compound & space group & case & functional & remark & result \\
\hline
rutile TiO2 & P42/mnm & Os on Ti's site, charge +1, spin 3/2, about D2h symmetry, nucleus: O with 1 Os at 1.94 Å and 2 Ti at 2.00 to 2.01 Å, 1.94 Å from the atom with the most spin, mean of 4 alike & DD-PBE0 on HSE06 geometries & - & isotropic ¹⁷O hyperfine coupling a -1.89 MHz; axial ¹⁷O hyperfine coupling b (A∥ = a + 2b) 4.16 MHz; quadrupole coupling eQVzz/h of ¹⁷O -3.31 MHz; net spin on the atom (in its Voronoi cell) 0.152 electrons \\
amorphous In-Ga-Zn oxide (In:Ga:Zn = 1:1:2) & - & Ga atom (bonded to 4 O; to 5 O without the defect; 2.81 Å from the defect) at interstitial H (charge -1; as a hydroxyl; nearest metals Zn at 2.5 Å, Ga at 2.5 Å, Zn at 2.6 Å, Ga at 2.7 Å and Zn at 2.8 Å) & HSE06 on r2SCAN geometries & such values missed their lab check; a learned potential made the glass; metals trap two of the electrons, and in HSE06 such forms are almost never as stable as charge +1; includes a lasting rearrangement of the glass & quadrupole coupling C_Q of ⁷¹Ga 20.7 MHz \\
N on Si's site with added H near the interface of Si3N4 on Si(001) & - & 4.3 Å into the Si from interface 1 & HSE06 & one site in one model; the passivant doesn't stay bonded at the defect; this method missed its lab check & transition level above valence band of Si (+2/0) 0.27 eV \\
monoclinic hafnia & P2_1/c & W(Hf)-V(Hf) associate, net spin moment: 0 μB for charge 0, 1 μB for charge -1 & HISS & one charge is never the lowest (negative U); from an extrapolated curve; such values missed their lab check & relaxation energy (charge 0, from the geometry of charge -1) 3.54 eV \\
near-interface V_O in a Hf0.5Zr0.5O2/SiO2/Si(001) heterostructure & - & d = 0.1 Å into a-Hf0.5Zr0.5O2 from the first SiO2/Hf0.5Zr0.5O2 interface (interface 2) & HISS & one site in one model; a metastable level in HSE06; the defect moves or rebonds away from this site; includes a wider rearrangement of the stack; the same calculation in HSE06 missed its lab check & transition level above valence band of Si (+1/0) 1.31 eV \\
reaction Al(N(CH3)2)(Me-amd)* → Al(N(CH3)2)* + Me-amd* on Al/Cu-terminated θ-CuAl2(101) & - & Me-amd: N,N'-dimethylacetamidinate & rev-vdW-DF2 & this method missed its lab check; the saddle has no imaginary mode on a rigid slab & activation barrier from the adsorbed reactant 0.99 eV \\
substitutional F at the O site in low-density amorphous InGaZnO4 (ρ = 5.24 g/cm³) & - & original O-site coordination: Ga, Zn and In at 1.91, 1.95 and 2.17 Å, respectively & DD-PBE0 & a learned potential made the glass; not checked against measurements; one site in one model & Fermi level, counted upwards from the conduction band minimum, at which the ion takes two electrons and parts into a neutral O vacancy and a distant ion (charge +1) -0.24 eV \\
surface step SiF2CH3* → CH3* + SiF2* on molybdenum/silicon-terminated tetragonal MoSi2(110) & - & - & harmonic transition-state theory on rev-vdW-DF2 & this method missed its lab check on barriers & log10 of the forward rate constant in s⁻¹ (200 °C) 2.6; log10 of the forward rate constant in s⁻¹ (300 °C) 4.3; log10 of the forward rate constant in s⁻¹ (400 °C) 5.5; log10 of the backward rate constant in s⁻¹ (300 °C, per site at unit coverages) 8.3 \\
interstitial C near the interface of amorphous HfO2 on amorphous InGaZn4O7 & - & 1.1 Å into the amorphous InGaZn4O7 from interface 2, bonded to 3 O at charge +4, bonded to 1 In + 2 O at charge 0 & HISS & one site in one model; a metastable level in HSE06; the glass itself may hold the carrier; its depth differs with its charge; the same calculation in HSE06 missed its lab check & transition level above valence band of amorphous InGaZn4O7 (+3/+2) 2.61 eV \\
platinum dialuminide & Fm-3m & Sc(Al) & RPBE on r2SCAN geometries & not checked against measurements & solution energy (against bulk Sc and bulk Al) -0.03 eV \\
Cl elimination from adsorbed MoOCl4 to adsorbed MoOCl3 on Si-terminated Mo3Si(110) already carrying 7.4 Cl/nm² & - & periodic surface cell of 1.35 square nanometres & rev-vdW-DF2 & this method missed its lab check on clean surfaces' barriers; the layer rearranges into a higher form than its reference, and a lower one may exist; only an estimate, as no saddle converged; it binds differently on the clean surface & energy of the transition state less that on the clean surface, both relative to the gas 3.48 eV \\
dissociation of adsorbed N2H4 into adsorbed NH2NH and H on Mo(110) at an EtCp precoverage of 2.3 nm⁻² & - & periodic surface cell of 1.75 square nanometres & optB88-vdW//rev-vdW-DF2 & the same calculation in rev-vdW-DF2 missed its lab check on clean surfaces' barriers; any barrier to entering the layer is left out & energy of the transition state relative to the gas-phase reactant -0.44 eV \\
porous organosilicate glass (SiCOH) with two methyl groups to three Si (modelled as Si27C18O45H54) & - & reaction Si-CH3 + HBr → Si-Br + CH4 of one molecule with one Si-CH3 bond, at one 1.84 Å bond picked as typical, with the attacked Si bonded to 3 O and 1 C, and the leaving C to 3 H and 1 Si at angles of 110°, 111° and 111° to the bond & transition-state theory on r2SCAN+rVV10 & not checked against measurements; the glass is a bond-switching model; may be several orders of magnitude too high; no tunnelling or back reaction & log10 of the rate constant in s⁻¹ (once the molecule is beside the bond, 25 °C) -19.6; log10 of the rate per bond in s⁻¹ (in equilibrium with the gas at 1 bar, 25 °C) -21.0 \\
Ge-substituted InAlP2 (P-4m2, 6.25% of Al atoms replaced, dopant density 6.8×10²⁰ cm⁻³) & - & ordered alloy, neutral dopants in a periodic supercell, undoped r2SCAN lattice parameters, without SOC & r²SCAN & not checked against measurements & band velocity relative to the undoped band's (corrected for the array's band folding, conduction band, at the level that one electron per dopant would reach) 1; spectral weight kept by the unfolded band (conduction band, at the level that one electron per dopant would reach) 95 %; share of the band on Ge (conduction band, at the level that one electron per dopant would reach) 5.1 %; share of the band on the replaced atom before doping (conduction band, at the level that one electron per dopant would reach) 1.2 % \\
amorphous In-Ga-Zn oxide (In:Ga:Zn = 1:3:2) & - & Ga atom (bonded to 5 O; 3.57 Å from the defect) at an O vacancy (charge +2; the missing O was bonded to 3 Ga and 1 Zn; nearest metals Ga at 2.1 Å, Ga at 2.3 Å, Ga at 2.3 Å, Zn at 2.4 Å and Ga at 3.0 Å) & r²SCAN & not checked against measurements; a learned potential made the glass; without the cell's charged background, about 0.2 eV higher per unit of positive charge; with the core hole its sign may differ & initial-state Ga 1s binding-energy shift (relative to its element's mean in the defect-free film) 0.17 eV; initial-state Ga 1s binding-energy shift (relative to the same atom without the defect) 0.13 eV \\
one Re atom on free-standing monolayer 1T-PtSe2 with two Se vacancies, one in each face and as close as they can be & - & - & r2SCAN+rVV10 & this method missed its lab check; may not be converged & energy relative to the free atom (at the transition state for passing through) -4.68 eV; energy relative to bulk Re (at the transition state for passing through) 3.28 eV \\
hydroxylated (0001) surface of hexagonal La2O3 with 10.0 OH groups per square nanometer & - & band of the bend of OH bonded to three La (the 4th highest in wavenumber of 4 such; one mode per cell) at the reacting site before the step O-H* + HfCl4 → O-HfCl3* + HCl, slab model with a cell area of 1.2 nm² & GGA-PBEsol & not checked against measurements; one of several forms of this termination & infrared intensity (per cell, field normal to the surface) 0.4 km/mol \\
Ga-Zn-O in the amorphous phase (Ga:Zn at. ratio 1:1) & - & O atom (neighbours Ga at 1.80 Å (which has 4 O), Ga at 1.87 Å (5 O), Ga at 1.88 Å (5 O)), defect-free, melt-quenched sample 2, broadened by 1 eV, energy scale aligned to the experimental peak of ZnO & LAK with a full core hole on r2SCAN geometries & such values missed their lab check; a learned potential made the glass & onset of the O K-edge absorption (where the cross-section reaches 0.25 Mb) 533.02 eV; centroid of the O K-edge absorption (over 528 to 548 eV) 539.46 eV; peak energy of the O K-edge absorption (1st of 3 peaks) 534.7 eV; peak energy of the O K-edge absorption (2nd of 3 peaks) 539.3 eV; peak energy of the O K-edge absorption (3rd of 3 peaks) 542.2 eV \\
diamond cubic silicon & Fd-3m & Ir(Si), net spin moment: 1 μB for charge 0, 0 μB for charge -1 & DD-r2SCAN & - & mass-weighted displacement ΔQ between the charge states (0/-1) 2.12 amu^½ Å; largest displacement of an atom between the charge states (0/-1) 0.11 Å \\
As in place of one Ru atom 2.3 Å below the Ru(10-11) surface & - & - & RPBE on rescaled rev-vdW-DF2 geometries & the same calculation in rev-vdW-DF2 missed its lab check on pure metals & substitution energy (As taken from gaseous AsH3 minus 3/2 H2, Ru returned to solid Ru) 0.67 eV; segregation energy (from the like site 4.4 Å deep, negative if this site is favored) 0.24 eV \\
4H-silicon carbide & - & B(C)-P(Si) associate, 4H polytype, charge +1, spin 1/2, on the quasi-cubic site of C and the quasi-cubic site of Si, about C1 symmetry, nucleus: C with 4 Si at 1.87 to 1.89 Å, 3.14 Å from the atom with the most spin & DD-PBE0 on HSE06 geometries & - & isotropic ¹³C hyperfine coupling a 1.90 MHz; axial ¹³C hyperfine coupling b (A∥ = a + 2b) 3.00 MHz; net spin on the atom (in its Voronoi cell) 0.025 electrons \\
In-Ga-O in the amorphous phase (In:Ga at. ratio 1:1) & - & O atom (bonded to 2 In and 1 Ga at 1.79 to 2.14 Å), non-defective cell, melt-quench realization 5 & r²SCAN & such values missed their lab check; a learned potential made the glass & quadrupole coupling C_Q of ¹⁷O 5.13 MHz; field-gradient asymmetry η 0.43 \\
HfSiO4 & I41/amd & Ni on Hf's site & r²SCAN & this charge state isn't settled & distance from the Ni atom to its nearest neighbour, O (charge 0) 1.93 Å; displacement of the Ni atom from the lattice site (charge 0) 0.49 Å \\
AlAs (F-43m) with Zn replacing 3.12% of the Al atoms (6.8×10²⁰ cm⁻³) & - & neutral dopants in a periodic supercell, undoped r2SCAN lattice parameters, without SOC & TASK on r2SCAN geometries & the same calculation in HSE06 missed its lab check & optical effective mass of the holes 0.561 m_e; unscreened plasma energy 1.30 eV \\